First-principles data

Q: What does DFT (r2SCAN) give for Ba$_{3}$SrNi$_{2}$Bi$_{2}$O$_{12}$ [P$\bar{4}$m2]?
A: The volume is 13.4 Å³ per atom.

Q: What does DFT (PBEsol) give for MgCd$_{4}$S$_{2}$Te$_{3}$ [R3m] (remark: without LO-TO splitting)?
A: The top optical phonon is 359 cm⁻¹.

Q: What does hybrid DFT (HSE06) give for a thin film exposing the (0001) face of RhPd (approximately 9 Å in thickness, {0001}-oriented in the parent hexagonal frame, gold in place of the outermost palladium)?
A: The calculated band gap is 0.00 eV.

Task: estimate the PET-OMAD-S (machine-learned potential) result for Mg$_{3}$Zn$_{3}$Ga$_{2}$ [Cmcm].
Answer: bulk modulus 56 GPa

Q: What does DFT (r2SCAN) give for a neutral vacant Pd site (Va$_{Pd}$) (site 2 of 3) in Mg$_{4}$NbPd$_{5}$ [P4/mmm] (simulation box of 40 atoms)?
A: The density of states within about 0.4 eV of the Fermi level is 0.417 states/eV per atom.

Q: What does DFT (r2SCAN) give for a Li$_{2}$TlCl$_{3}$(010) slab [Immm] (film thickness 5.1 Å)?
A: The surface energy is 0.12 J/m².

Q: What does BEEF-vdW give for SrMoF6 [I4/m] (remark: doubtful: it includes the strain energy of another functional's geometry)?
A: The energy of formation is -3.12 eV per atom.

Q: What does HSE06+D3(BJ) give for a 2D slab of SbSeCl [P3m1] (number of layers: 2)?
A: The calculated band gap is 1.13 eV.

Task: estimate the r2SCAN+rVV10 result for a Lu dopant on a Ta site (Lu$_{Ta}$) in baddeleyite-type TaNO (Lu doping level: 6.25%).
Answer: net spin moment of the cell 1.999 μB and largest spin moment on one atom 0.420 μB

Q: What does DFT (LDA) give for a Rh dopant on an Ir site (Rh$_{Ir}$) in LaIr$_{2}$CoAl$_{4}$ [R$\bar{3}$m] (1 out of 8)?
A: The density of states within about 0.4 eV of the Fermi level is 0.442 states/eV per atom.

Task: estimate the DFT (PBEsol) result for a Cu$_{2}$CdGeSeTe$_{3}$(010) slab [Cm] (film thickness 12.8 Å).
Answer: ionization potential 4.93 eV

Q: What does BEEF-vdW give for a Sc dopant on a vanadium site (Sc$_{V}$) in CaV$_{2}$O$_{5}$ [Pmmn] (1 out of 8) (remark: doubtful: it includes the strain energy of another functional's geometry)?
A: The substitution energy is -2.14 eV.

Task: estimate the DFT (PBEsol) result for FeCoAu$_{4}$ [Pm].
Answer: volume 15.3 Å³ per atom

Task: estimate the DFT (LDA) result for a (001) film of YFe4Sn6 (about 9 Å thick (on the ordered crystal's own axes)).
Answer: density of states within about 0.2 eV of the Fermi level 0.847 states/eV per atom, spin polarisation near the Fermi level -32.17 % and largest spin moment on one atom 1.663 μB

Q: What does DFT (LDA) give for the (100) surface of Rb2HgGeSe4 [I-4] (3.9 Å film)?
A: The electron affinity is 3.98 eV.

Q: What does MS2 give for an In$_{5}$P$_{4}$As(100) slab [I$\bar{4}$] (film thickness 18.7 Å) (remark: doubtful: it includes the strain energy of another functional's geometry)?
A: The surface energy is 0.92 J/m².